{"formula": "Cd2Zn2S3Te", "sg": "Pm", "case": "neutral Zn-on-Cd antisite (next to 3 S and 1 Te), 32-atom cell, from the pure elements", "xc": "N12", "remark": "doubtful: it includes the strain energy of another functional's geometry", "defect formation energy [eV]": -0.3}
{"formula": "tetragonal Pt3RhZr2Si4", "sg": "P-4m2", "case": "point defect W(Zr), 1-in-8 replacement", "xc": "DFT-r2SCAN", "lattice constant a [Å]": 3.852, "lattice constant c [Å]": 10.64, "mean distance from the doped site to its 12 nearest neighbours [Å]": 2.930, "change in volume per atom [%]": -0.657}
{"formula": "tetragonal Pt8Ir", "sg": "I4/mmm", "xc": "vdW-DF2", "density of states within about 0.2 eV of the Fermi level [states/eV per atom]": 1.820}
{"formula": "orthorhombic Ga4Pt3IrLa2", "sg": "C222", "case": "point defect Pb(Ga) (site 2 of 3), 1-in-12 replacement", "xc": "r2SCAN+SOC", "substitution energy [eV]": 1.2}
{"formula": "orthorhombic W2Nb2Ge3Si5", "sg": "Pmm2", "case": "point defect Bi(Ge) (site 2 of 3), 1-in-6 replacement", "xc": "vdW-DF-cx", "density of states within about 0.4 eV of the Fermi level [states/eV per atom]": 0.284}
{"formula": "tetragonal CuZr8", "sg": "I4/mmm", "xc": "r2SCAN+D3(BJ)", "density of states within about 0.2 eV of the Fermi level [states/eV per atom]": 1.219}
{"formula": "(10-11)-oriented omega-phase titanium surface", "case": "15.9 Å thick film", "xc": "r2SCAN+rVV10", "calculated band gap [eV]": 0.0, "experimental value": "bulk Ti (hexagonal): band gap = 0 eV (a metal, no gap)"}
{"formula": "(10-10)-oriented hexagonal Ag5Se surface", "sg": "P-62m", "case": "8.7 Å thick film", "xc": "AM05", "remark": "doubtful", "density of states within about 0.2 eV of the Fermi level [states/eV per atom]": 0.229}
{"formula": "monoclinic lithium platinate (Li2PtO3)", "sg": "C2/m", "xc": "DFT-r2SCAN", "remark": "doubtful", "hole mass (harmonic mean over directions) [m_e]": 2.183}
{"formula": "cubic OsBa2H6", "sg": "Fm-3m", "xc": "N12-SX", "calculated band gap [eV]": 3.2}
{"formula": "2H-SnS2", "sg": "P-3m1", "case": "Si substituting for Sn, 16.7% Si", "xc": "TASK", "calculated widest gap near the Fermi level [eV]": 1.983, "calculated gap between filled and empty levels [eV]": 1.983, "experimental value": "undoped SnS2 (P-3m1): band gap = 2.31 eV"}
{"formula": "(001)-oriented monoclinic Zr2Sc2N3 surface", "sg": "C2/m", "case": "5.4 Å thick film", "xc": "r2SCAN+SOC", "remark": "doubtful: it includes the strain energy of another functional's geometry", "surface energy [J/m2]": 2.1}